Computed values

F loss from adsorbed IrF₆ to give IrF₅* and F* on the Al/Ir termination of IrAl(110) after preadsorption of 7.8 H atoms nm⁻² (1.02 nm² cell) was studied in harmonic transition-state theory on rev-vdW-DF2 (remark: this method missed its lab check on clean surfaces' barriers; the layer rearranges into a higher form than its reference, and a lower one may exist; an adsorbed state may be short-lived; may be too fast, as any rise to the separated fragments isn't counted), where its log10 of the forward rate constant in s⁻¹ (200 °C) equals 12.4, its log10 of the forward rate constant in s⁻¹ (300 °C) equals 12.4 and its log10 of the forward rate constant in s⁻¹ (400 °C) equals 12.4.

Within rev-vdW-DF2, *Ir(C₂H₄) → *Ir + *C₂H₄ on Ir(100) (remark: this method puts whole depositions too far uphill) is found to have a reaction energy (each species adsorbed separately) of 0.26 eV.